{"formula": "clean (0001) surface of ruthenium", "case": "(cyclopentadienyl)tris(dimethylamido)hafnium adsorbed on a full inhibitor layer of butylphosphonic acid (bound by BuPO3H2 → PC4H10O3* + ½ H2; 5.7 per nm²), less one molecule per cell,, 1.57 nm² supercell", "xc": "r2SCAN+rVV10", "remark": "not checked against measurements; the reference layer relaxed to a lower form", "molecular adsorption energy (negative if bound) [eV]": -0.64}
{"formula": "bare TiN(100) slab", "case": "MoO2Cl2 adsorbed on a full inhibitor layer of ethanethiol (bound by EtSH → C2H5S* + ½ H2; 5.0 per nm²), 1.78 nm² supercell", "xc": "r2SCAN+rVV10", "remark": "not checked against measurements", "molecular adsorption energy (negative if bound) [eV]": -0.29}
{"formula": "methyl-functionalized amorphous SiO₂ (model of SiOCH) with 2.8 Si-CH₃/nm² and 1.4 OH/nm²", "case": "tricarbonyl(trimethylenemethane)ruthenium adsorbed on a full inhibitor layer of bis(dimethylamino)dimethylsilane (bound by SiMe2(NMe2)2 + H* → SiC4H12N* + C2H7N; 0.7 per nm²), 1.45 nm² supercell", "xc": "r2SCAN+rVV10", "remark": "not checked against measurements; one patch of a glass that a learned potential made; the slab may have a lower form", "molecular adsorption energy (negative if bound) [eV]": -0.59}
{"formula": "a-Si₃N₄ with an areal density of 4.3 per nm² for NH₂ and 4.3 per nm² for NH", "case": "bis(ethylcyclopentadienyl)ruthenium adsorbed on a full inhibitor layer of dichlorodimethylsilane (bound by SiMe2Cl2 + H* → SiC2H6Cl* + HCl; 2.6 per nm²), less one molecule per cell,, 1.16 nm² supercell", "xc": "rev-vdW-DF2//r2SCAN+rVV10", "remark": "not checked against measurements; one patch of a glass that a learned potential made; the slab has a lower form", "molecular adsorption energy (negative if bound) [eV]": -0.82}
{"formula": "clean (110) surface of molybdenum", "case": "H2O adsorbed on a full inhibitor layer of ethanol (bound by EtOH → C2H5O* + ½ H2; 5.9 per nm²), 1.54 nm² supercell", "xc": "optB88-vdW//r2SCAN+rVV10", "remark": "r2SCAN+rVV10 missed its lab check on layers' densities and losses; includes a rearrangement of the surface; the reference surface relaxed to a lower form", "molecular adsorption energy (negative if bound) [eV]": -0.47}
{"formula": "amorphous HfO2 with 6.7 OH per nm²", "case": "tetrakis(dimethylamido)hafnium adsorbed on a full inhibitor layer of methanesulfonic acid (bound by MeSO3H + OH* → CH3SO3* + H2O; 4.2 per nm²), 1.19 nm² cell", "xc": "rev-vdW-DF2//r2SCAN+rVV10", "remark": "not checked against measurements; one patch of a glass that a learned potential made", "molecular adsorption energy (negative if bound) [eV]": -0.76}
{"formula": "amorphous Al2O3 with 7.2 OH per nm²", "case": "bis(ethylbenzene)molybdenum adsorbed on a full inhibitor layer of acetylacetone (enol) (bound by Hacac + OH* → C5H7O2* + H2O; 3.6 per nm²), 1.11 nm² cell", "xc": "HSE06-D3(BJ)//r2SCAN+rVV10", "remark": "not checked against measurements; crowded by its periodic images; one patch of a glass that a learned potential made; the slab has a lower form", "molecular adsorption energy (negative if bound) [eV]": -0.88}
{"formula": "bare W(110)", "case": "bis(diethylamino)silane adsorbed on a full inhibitor layer of (dimethylamino)trimethylsilane (bound by SiMe3(NMe2) → SiC5H14N* + ½ H2; 2.0 per nm²), 1.48 nm² cell", "xc": "optB88-vdW//r2SCAN+rVV10", "remark": "not checked against measurements; it binds more strongly between the inhibitors", "molecular adsorption energy (negative if bound) [eV]": -0.84}